Computed values

- SiH2CH3 adsorbed on Co/Si-terminated CoSi(100) precovered with 1.3 iPr-amd per nm², 1.56 nm² cell, iPr-amd: N,N'-diisopropylacetamidinate: rev-vdW-DF2 minimum bond length from adsorbed-species silicon to surface cobalt 2.28 Å, minimum Si-Si bond length between adsorbate and surface 2.76 Å, minimum bond length from adsorbed-species hydrogen to surface cobalt 1.57 Å, C–H bond length in the adsorbate 1.10 Å, C–Si bond length in the adsorbate 1.91 Å, longest Si-H bond length in the adsorbate 1.76 Å
- NiSi2 in Fm-3m, No. 225, fluorite lattice, pulled along [100], free to deform laterally and in shear: RPBE (remark: past the first instability in r2SCAN) true stress at 40% elongation 22.3 GPa, true stress at 42.5% elongation 23.0 GPa, true stress at 45% elongation 23.7 GPa, true stress at 47.5% elongation 24.4 GPa, true stress at 50% elongation 25.0 GPa, true stress at 52.5% elongation 25.6 GPa
- Ta solute atom in the Σ7 (321)/[-111] symmetric tilt GB in face-centred cubic Cu, Cu substitutional site, 0.5 Å off the boundary plane, 1 solute/0.96 nm²: r²SCAN (remark: this method missed its lab check) energy change on moving the solute from a substitutional site in bulk Cu to the segregation site -0.49 eV
- cyclopentadienyl (Cp) adlayer on Rh(100), surface cell area 1.82 nm²: rev-vdW-DF2 (remark: a forced packing, past saturation) eΦ at an adsorbate coverage of 3.9 per nm² 3.97 eV, mean Bader partial charge summed over each adsorbate, at 3.9 adsorbates per square nanometer -0.29 e
- In-Ga-Zn oxide (amorphous, 2:3:1 metal atomic ratio), O atom (neighbours Ga at 1.76 Å (which has 3 O), In at 2.06 Å (6 O), Zn at 2.17 Å (5 O); 3.11 Å from the defect) at an O vacancy (charge +2; the missing O was bonded to 2 In and 2 Ga; nearest metals Ga at 2.4 Å, In at 2.5 Å, Ga at 2.6 Å, In at 2.9 Å and In at 3.6 Å): r²SCAN (remark: not checked against measurements; a learned potential made the glass; without the cell's charged background, about 0.2 eV higher per unit of positive charge; with the core hole its sign may differ) initial-state O 1s binding energy relative to the average for oxygen in the defect-free film 0.16 eV, O 1s binding energy shift in the initial-state approximation, relative to the same atom without the defect 0.64 eV
- the reaction MoO2F2* → MoOF2* + O* on Mo(110) precovered with 14.3 Zn per nm², 1.12 nm² cell: harmonic transition-state theory on r2SCAN+rVV10//rev-vdW-DF2 (remark: the same calculation in rev-vdW-DF2 missed its lab check on clean surfaces' barriers; the barrier may be too high, as the path starts above the reactants' lowest state; may be too fast, as any rise to the separated fragments isn't counted) log10(kf/s⁻¹) at 200 °C -4.6, log10(kf/s⁻¹) at 300 °C -1.5, log10(kf/s⁻¹) at 400 °C 0.7, log10 of the probability of reaction per surface impingement from the gas at 300 °C -4.5
- F-terminated m-HfO2(-111) (18.3 F nm⁻²), surface F atom (bonded to Hf, and to Zr of the adsorbate; 0.6 Å below the adsorbate-free surface's top heavy atom) beside intact adsorbed ZrCl4, surface coverage 0.76 nm⁻²: r2SCAN+rVV10 (remark: the surface is metastable, as it has a lower form; partly dissociated, with a bond stretched by over 18%) F–Hf bond length 1.98 Å, d(F–Zr_ads) 2.62 Å
- a Ga vacancy near the interface of pseudomorphic In0.5Ga0.5As on InP(001), 5.2 Å into the In0.5Ga0.5As from interface 1, at a site bonded to 4 As: HSE06 (remark: one site in one model; one charge is only metastable; the defect moves or rebonds away from this site; a broken-symmetry spin state; this method missed its lab check) E(0/-1) − EV, with EV of In0.5Ga0.5As 0.54 eV, EC − Et (0/-1, In0.5Ga0.5As) -0.02 eV, E(0/-1) − EV, with EV of InP 1.00 eV, EC − Et (0/-1, InP) 0.32 eV
- O vacancy with 2 added H atoms near the amorphous SiO2/amorphous InGaZnO4 interface, 6.3 angstroms inside the InGaZnO4 (amorphous) from interface 2: r²SCAN (remark: one site in one model; one charge is only metastable; the glass itself may hold the carrier; the passivant doesn't stay bonded at the defect; includes a wider rearrangement of the stack; an unsure charge correction; its depth differs with its charge; the same calculation in HSE06 missed its lab check) +4/+2 trap level above the valence band edge of amorphous InGaZnO4 1.84 eV
- α-AlF3(01-12) with one extra AlF3 formula unit, ligand transfer F* + Zn(acac)2 → acac* + ZnF(acac), which hands acac to the added Al atom (originally bonded to 5 F), 1.92 nm² surface cell: HSE06-D3(BJ)//r2SCAN+rVV10 (remark: not checked against measurements) energy of the most stable bound state found, relative to the separated reactants -2.61 eV
- hydroxyl-terminated α-Al2O3(0001) at a bridging OH coverage of 15.3 nm⁻², surface O atom (bonded to 2 Al, and to Al of the adsorbate; accepting an H bond from O; 0.1 Å above the adsorbate-free surface's top heavy atom) beside the adsorbed product of the step O-AlEt2* + H2O2 → O-AlEt(OEt)* + H2O (earlier: AlEt3 monomer binds at O-H and loses Et as C2H6), surface coverage 0.73 nm⁻²: r2SCAN on r2SCAN+rVV10 geometries (remark: the product may have lower forms) atoms-in-molecules (AIM) charge on O in the ground state -1.65 e, final-state Bader charge of O, including the core-hole charge -0.93 e
- Sr/Ta co-doped tetragonal HfO2 (P42/nmc) with 6.25% Sr and 12.5% Ta on the cation sites, zero pressure, one Hf26Ta4Sr2O64 SQS: r²SCAN (remark: not checked against measurements; the tetragonal cell is distorted, and is tetragonal only on average) shortest pseudocubic lattice parameter 5.098 Å, second-longest pseudocubic lattice parameter 5.124 Å, long-axis lattice parameter of the pseudocubic cell 5.155 Å
- C in Fd-3m, No. 227, Pt at a substitutional site (Pt_C), charge +1, spin 1/2, about C3v symmetry, nucleus: C with 3 C at 1.49 to 1.52 Å and 1 Pt at 1.86 Å, 3.12 Å from the atom with the most spin, mean of 3 alike: r2SCAN on HSE06 geometries (remark: in a test radical the isotropic part was over 25% off the all-electron value) isotropic ¹³C hyperfine coupling constant 4.36 MHz, b(¹³C) (where A∥ = a + 2b) 4.34 MHz
- Sn-doped polar orthorhombic Hf0.5Zr0.5O2 (Pca2₁) with Sn on 6.25% of cation sites, uniform switching through the tetragonal structure, (111) film, ε_biax = -2%, one quasirandom Hf15Zr15Sn2O64 cell: HSE06 on r2SCAN+rVV10 geometries computed energy gap (at the transition state) 5.6 eV
- reaction Al(N(CH3)2)2(Cp)* → Al(N(CH3)2)(Cp)* + N(CH3)2* on Al-terminated Ni2Al3(10-11): harmonic transition-state theory on rev-vdW-DF2 (remark: this method missed its lab check on barriers; an adsorbate's ring lies on the surface, and has nearly left its metal) log10(kf/s⁻¹) at 200 °C 4.1, log10(kf/s⁻¹) at 300 °C 5.8, log10(kf/s⁻¹) at 400 °C 7.0
- the reaction RuCl2(CO)3* → RuCl2(CO)2* + CO* on Ru/Si-terminated CsCl-type RuSi(110) precovered with 16.5 Ru per nm², 0.97 nm² cell: harmonic transition-state theory on RPBE//rev-vdW-DF2 (remark: the program warned about an electronic state; an adsorbed state may be short-lived; it may split as it lands; the surface itself rearranges; may be too fast, as any rise to the separated fragments isn't counted) log10(kf/s⁻¹) at 200 °C 8.6, log10(kf/s⁻¹) at 300 °C 9.3, log10(kf/s⁻¹) at 400 °C 9.8
- Si0.5Ge0.5(100) with every dimer's Si capped by OH and its Ge by H, the OH groups on alternate sides of the row, band of the antisymmetric C-H stretch of CH3 bonded to N (the lower in wavenumber of 2 such; 8 modes per cell) at the reacting site after the step O-H* + Hf(NMe2)4 → O-Hf(NMe2)3* + HNMe2, cell area 1.2 nm²: r2SCAN+rVV10 (remark: one random arrangement of the alloy; the product may have lower forms) harmonic vibrational frequency of the band's lowest mode 2965 cm^-1, upper end of the band's harmonic frequency range 3016 cm^-1, harmonic vibrational wavenumber for light polarised along the surface normal 2972 cm^-1, IR frequency in the harmonic approximation, with the E-field along the surface 2992 cm^-1
- 4H-SiC in P63mc, As on Si's site next to Ti on Si's site, 4H polytype, charge 0, spin 1/2, on the hexagonal site of Si and the quasi-cubic site of Si, about Cs symmetry, nucleus: Si with 4 C at 1.84 to 1.91 Å, 3.0 Å from the atom with the most spin: r2SCAN on HSE06 geometries (remark: the isotropic part lacks core polarization) ²⁹Si isotropic hyperfine coupling constant -49.9 MHz, anisotropic part b of the silicon-29 hyperfine interaction (where A∥ = a + 2b) -1.36 MHz
- amorphous SiO2 surface with 4.1 OH groups per nm², band of the bend of OH bonded to Si (mixed with the antisymmetric Si-O stretch of OH bonded to Si; the 3rd highest in wavenumber of 3 such; one mode per cell) at the reacting site before the step O-H* + (O)2Hf(NEtMe)2* → (O)3Hf(NEtMe)* + HNEtMe (earlier: Hf(NEtMe)4 binds at O-H and loses NEtMe as HNEtMe, then the grafted group loses NEtMe as HNEtMe to another O-H), cell area 1.5 nm²: GGA-PBEsol (remark: such values missed their lab check in r2SCAN+rVV10; one small patch, and a learned potential made the glass) harmonic wavenumber 896 cm^-1
- a-InGaO (In:Ga = 1:2), Ga atom (bonded to 5 O; 3.80 Å from the defect) at an O vacancy (charge +2; the missing O was bonded to 3 Ga; nearest metals Ga at 1.9 Å, Ga at 2.2 Å, Ga at 2.6 Å, In at 2.8 Å and Ga at 3.1 Å): r²SCAN (remark: not checked against measurements; a learned potential made the glass; includes a lasting rearrangement of the glass; without the cell's charged background, about 0.2 eV higher per unit of positive charge; with the core hole its sign may differ) initial-state Ga 1s binding energy relative to the average for gallium in the defect-free film -0.16 eV, Ga 1s binding energy shift in the initial-state approximation, relative to the same atom without the defect -0.13 eV
- surface formed by adsorbing HBr on bare rutile TiO2(110) at an areal density of 3.5 nm⁻², 1.15 nm² surface cell: HSE06//r2SCAN+rVV10 (remark: a rebuilt layer, which a real surface needn't reach; sensitive to the slab's thickness) shift of the vacuum level from the unmodified surface, relative to the potential deep in the slab 0.55 eV
- O vacancy with added N near the interface of Al2O3 on cation-terminated In0.5Ga0.5As(001), d = 0.1 Å into In0.5Ga0.5As, measured from interface 1 (Al2O3 on the upper, cation-terminated (001) face of In0.5Ga0.5As): HISS (remark: one site in one model; includes a wider rearrangement of the stack; not checked against measurements) E_bind of N (isolated-atom reference, positive = stable against loss of the atom), same charge +1 with and without the atom 4.48 eV, E_bind of N (isolated-atom reference, positive = stable against loss of the atom), same charge 0 with and without the atom 3.58 eV, E_bind of N (isolated-atom reference, positive = stable against loss of the atom), same charge -1 with and without the atom 6.39 eV, binding energy with respect to free atomic nitrogen (positive if favorable) for a Fermi level at the In0.5Ga0.5As valence band edge 4.21 eV, Eb vs. free N atom (EF = Ev + Eg/2 in In0.5Ga0.5As, > 0 if bound) 3.79 eV, N removal energy referenced to the free atom at EF = Ev + Eg of In0.5Ga0.5As (positive if bound) 4.03 eV
- Al(CH3CH(CH2)CH3)2(CH2CHCH2) adsorbed on the aluminum-terminated (100) face of NiAl: optB88-vdW//rev-vdW-DF2 (remark: the same calculation in rev-vdW-DF2 missed its lab check) adsorption energy ΔE_ads (exothermic negative) -3.18 eV, E_form (ref. Al(s), CH4(g), H2(g)) 5.05 eV
- diffusion of the O interstitial or interstitialcy along the Σ13 (510)[001] symmetric tilt grain boundary in rock-salt TiN: RPBE (remark: not checked against measurements) Em along [001] 1.01 eV, Em along [1-50] 4.61 eV, excess migration barrier over bulk for the easiest direction 0.13 eV, migration barrier in the easiest direction minus the bulk's, plus the segregation energy -5.60 eV
- clean c-TaN(100) with a distorted structure, surface Ta atom (bonded to 5 N, and to O of the adsorbate; 0.5 Å below the adsorbate-free surface's top heavy atom; one of 2 alike) beside the adsorbed product of the step MoO2Cl2 → MoO2Cl* + Cl*, surface coverage 0.65 nm⁻²: r2SCAN on r2SCAN+rVV10 geometries (remark: the thin slab distorts; the surface is metastable, as it has a lower form; the program warned about the relaxation's electronic state; the product may have lower forms) atoms-in-molecules (AIM) charge on Ta in the ground state 2.18 e, final-state Bader charge of Ta, including the core-hole charge 1.70 e, range (max − min) of Ta 4f7/2 shifts over like atoms in the initial-state approximation 0.14 eV
- one H atom on free-standing monolayer H-phase MoS2 with the closest cross-face pair of S vacancies, position: landing site: HSE06-D3(BJ) on r2SCAN+rVV10 geometries net spin moment 1 Bohr magnetons, computed HOMO–LUMO gap at the Γ point in a periodic sheet of 79 atoms 1.11 eV
- bare non-crystalline InGaZnO4, one impact of a neutral 35 eV Ar atom, normal incidence, aimed at a point 0.1 Å from the middle of the widest gap between the top atoms, trajectory passing 1.13 Å from O 1.8 Å below the top and 1.83 Å from Zn 2.4 Å below the top, slab at 0 K, depth measured down from the host's highest atom, negative above it: r2SCAN molecular dynamics (remark: one trajectory, not a mean; a learned potential made the glass) projectile depth after 1 fs -1.32 Å, projectile depth after 6 fs -0.67 Å, projectile depth after 11 fs -0.02 Å, projectile depth after 16.3 fs 0.62 Å, projectile depth after 22.1 fs 1.26 Å, projectile depth after 28.5 fs 1.85 Å
- O interstitial near the SiO2/4H-SiC(11-20) interface, 1.7 Å into the 4H-SiC from interface 2, bonded to 3 Si at charge +2, bonded to 1 C + 1 Si at charge -2: HISS (remark: one site in one model; includes a wider rearrangement of the stack; the same calculation in HSE06 missed its lab check) U_eff = E(q+1) + E(q−1) − 2E(q) at q = -1 0.04 eV
- N diffusion along the coincidence interface of Cu(111) with N-terminated TiN(111), coincidence-site match of 4:3 surface cells, θ = 30°, TiN strain -2.4%, -2.4%: GGA-PBEsol (remark: the same calculation in r2SCAN missed its lab check; an idealized interface) N interstitial migration barrier along [-101] 1.03 eV, N interstitial migration barrier along [1-21] 1.03 eV
- vitreous GeSe, reaction Ge-Ge + H2S → Ge-SH + H-Ge of one molecule with one Ge-Ge bond, breaking one 2.6 Å bond picked to give a low-energy transition state, where the target Ge bonds to 2 Se and 1 Ge and the outgoing Ge to 2 Se and 2 Ge, making angles of 103°, 110° and 127° with the bond being broken: transition-state theory on r2SCAN+rVV10 (remark: not checked against measurements; a learned potential made the glass; other bonds change too; may be several orders of magnitude too high; no tunnelling or back reaction) base-10 logarithm of the unimolecular rate constant in s⁻¹ for reaction of the pre-reactive complex at 25 °C 5.4
- gaseous Ti(N(CH3)2)(CH3O)Cl2: ωB97X-D3(BJ) magnitude of the dipole moment 4.16 D
- interstitial H in amorphous In2O3 (in cells of 150 atoms), charge +1, as a hydroxyl whose O is bonded to In at 2.12 Å, In at 2.17 Å, In at 2.39 Å, with the next O 2.12 Å from H: r²SCAN (remark: a learned potential made the glass; this method's wavenumbers just missed their lab check) harmonic wavenumber of the O–H stretching mode 3621 cm^-1, O–H bond length 0.972 Å, net charge on H by Bader partitioning 0.58 e